Calculated properties

CrOsO6 in P4/mbm by r2SCAN => formation energy -1.14 eV/atom